When the reaction C5H7O2* + H2O → Hacac + OH* at a full inhibitor layer of acetylacetone (enol) (bound by Hacac → C5H7O2* + ½ H2; 2.5 per nm²) on bare (0001) face of ruthenium (1.57 nm² supercell) is calculated with r²SCAN+rVV10, the lower bound on ν_imag of the transition state is 1021 1/cm and the ZPE correction to E_TS (reference: separated reactants) is -0.02 eV.
When the reaction Hf(MeCp)2Me(OMe) → Hf(MeCp)2(OMe)* + Me* (Hf(MeCp)2Me(OMe) = methoxo(methyl)bis(methylcyclopentadienyl)hafnium) at a full inhibitor layer of pyridine (bound by pyridine → C5H4N* + ½ H2; 4.7 per nm²), less one molecule per cell, on bare (110) face of tungsten (in-plane cell area 1.48 nm², pressure of the gas 10 Pa) is calculated with transition-state theory on r²SCAN+rVV10 (remark: not checked against measurements; with estimated vibrations), the log10 of the pre-exponential factor for the reaction from the adsorbed state in s⁻¹ at 250 °C is 9.7 and the decadic logarithm of the rate coefficient in s⁻¹ for reaction out of the adsorbed state at 250 °C is -7.0.
We ran ωB97M-V//ωB97X-D3(BJ) on gaseous PCl(OEt) (name: chloro(ethoxo)phosphorus) (remark: not checked against measurements) and found that its adiabatic electron affinity (AEA) is 1.11 eV.
When the reaction AlH3(N(CH3)3)* → AlH2(N(CH3)3)* + H* on Al/Ni-terminated NiAl(110) precovered with 8.5 CO per nm² (surface cell area 0.94 nm²) is calculated with harmonic transition-state theory on rev-vdW-DF2 (remark: this method missed its lab check on clean surfaces' barriers; the saddle has no imaginary mode on a rigid slab; the layer rearranges into a higher form than its reference, and a lower one may exist; may be too fast, as any rise to the separated fragments isn't counted), the 200 °C forward rate constant, log10(k/s⁻¹) is 10.3, the 300 °C forward rate constant, log10(k/s⁻¹) is 10.6, the 400 °C forward rate constant, log10(k/s⁻¹) is 10.8 and the log10 of the reactive sticking coefficient at 300 °C, neglecting site blocking by the layer is -1.8.
We ran rev-vdW-DF2 on H loss from cyclic CH(SiH2)CHCHCHCH* to cyclic CH(SiH)CHCHCHCH* and adsorbed H on Si-terminated Mo3Si(110) (remark: not checked against measurements) and found that its energy of reaction with all species adsorbed separately is 0.39 eV.
When the gas-phase reaction SiBr2Cl2 → SiBr2Cl + Cl is calculated with RPBE//PBE0-D3(BJ) (remark: not checked against measurements), the 298 K enthalpy of reaction is 393.6 kJ/mol.
When the reaction [C6H5N]H* + Ru(EtCp)2 → [C6H5N]Ru(EtCp)* + EtCpH (Ru(EtCp)2 = bis(ethylcyclopentadienyl)ruthenium) at a full inhibitor layer of aniline (bound by aniline + OH* → C6H6N* + H2O; 2.7 per nm²) on amorphous TiO2 with 4.1 OH per nm² (1.46 nm² cell, gas at 10 Pa) is calculated with transition-state theory on rev-vdW-DF2//r²SCAN+rVV10 (remark: not checked against measurements; an unconfirmed saddle; one patch of a glass that a learned potential made; with estimated vibrations), the Arrhenius activation energy of the surface reaction starting from the adsorbed state at 250 °C is 2.40 eV, the decadic logarithm of the rate coefficient in s⁻¹ for reaction out of the adsorbed state at 250 °C is -10.4, the lg(k_rev/s⁻¹), T = 250 °C is 5.4 and the log10 of the fraction of impinging molecules that react at 250 °C is -19.9.
When one He atom in amorphous SiBCN with 8% H (modelled as Si28B24N54C8H10) (at one cell's bottleneck, in a ring of 4 Si, 5 B and 9 N atoms, centred 1.82 Å from the nearest atom of the undisturbed glass, closest contact He to H 1.91 Å, at the transition state) is calculated with r²SCAN+rVV10 (remark: the glass is a bond-switching model), the q_Bader(He) is -0.02 e, the Δr_max of the host atoms is 0.13 Å and the E_strain (glass) is 0.01 eV.
We ran optB88-vdW//rev-vdW-DF2 on an adlayer of atomic I on Si-terminated Mo5Si3(110) (1.01 nm² cell) (remark: not checked against measurements) and found that its E_f per adsorbate at 7.0 nm⁻² (average, referenced to I2(g)) is -1.47 eV, its E_f per adsorbate at 8.0 nm⁻² (average, referenced to I2(g)) is -1.27 eV and its E_f per adsorbate at 9.0 nm⁻² (average, referenced to I2(g)) is -1.01 eV.
When the reaction SiCl3CH3(g) → SiCl2CH3* + Cl* (dissociative adsorption; SiCl2CH3 goes to the C atom and Cl to the Si atom) at an atom of a step's edge and a top atom bonded to it (bare C and bare Si) on otherwise H-covered 4H-SiC(0001) with bilayer steps (2.62 nm² cell) is calculated with transition-state theory on RPBE//r²SCAN+rVV10 (remark: r2SCAN+rVV10 missed its lab check on barriers), the log10 of the gas-surface reaction rate in s⁻¹ per free site at a reactant gas pressure of 1 Torr and 1100 °C is -2.8, the log10 of the gas-surface reaction rate in s⁻¹ per free site at a reactant gas pressure of 1 Torr and 1350 °C is -2.2 and the log10 of the gas-surface reaction rate in s⁻¹ per free site at a reactant gas pressure of 1 Torr and 1600 °C is -1.8.
When an In atom (bonded to 6 O; to 5 O without the defect; 3.15 Å from the defect) at interstitial H (charge +1; as a hydroxyl; nearest metals Zn at 2.3 Å, Zn at 2.3 Å, Zn at 2.6 Å, Zn at 2.6 Å and In at 2.8 Å) in InGaZnO4 with an amorphous structure is calculated with r²SCAN (remark: such values missed their lab check, which had only other elements; a learned potential made the glass), the C_Q(¹¹⁵In) is -240 MHz and the η_Q is 0.74.
When a C atom (bonded to 3 H and N; one of 8 alike) of intact adsorbed Zr(NMe2)4 on clean (100) surface of silicon with p(2×2) ordering of buckled dimers (at a coverage of 0.85/nm²) is calculated with PBEsol ΔSCF on r²SCAN+rVV10 geometries (remark: its lab check passed, but had no case like this), the C 1s XPS binding energy referred to the vacuum level of the surface before adsorption and calibrated to a single measured peak is 290.88 eV.
When a freestanding 1.17 nm thick membrane with (010) surface orientation, made of nickel monosilicide [#62] (7 monolayers) is calculated with PBEsol on rescaled r²SCAN geometries, the density of states at the Fermi level is 0.331 states/(eV atom).
We ran r²SCAN+rVV10//rev-vdW-DF2 on CH3NCH* dissociation to CH3NC* + H* on the (110) face of the γ phase of TiAl, Al-terminated (remark: the same calculation in rev-vdW-DF2 missed its lab check; the slab's lower magnetic state isn't used) and found that its barrier height from the adsorbed reactant to the transition state is 0.25 eV.
We ran r²SCAN on Ru in fcc Cu at the Σ = 11 symmetric tilt boundary, GB plane (332), rotation axis [1-10] (replacing copper 0.7 Å from the grain-boundary plane, one solute atom for every 1.20 nm²) (remark: this method missed its lab check) and found that its solute segregation energy, referenced to a substitutional site in bulk Cu (negative values favour segregation) is 0.01 eV.
When C [Fd-3m] (under a constant hydrostatic pressure of 8 GPa, in tension along [100], other stresses relaxed, stress and strain counted from the hydrostatic state) is calculated with PBEsol, the Cauchy stress at 15% tensile strain is 139.0 GPa, the Cauchy stress at 17.5% tensile strain is 156.6 GPa, the Cauchy stress at 20% tensile strain is 172.4 GPa, the Cauchy stress at 22.5% tensile strain is 186.0 GPa, the Cauchy stress at 25% tensile strain is 198.0 GPa and the Cauchy stress at 27.5% tensile strain is 208.3 GPa.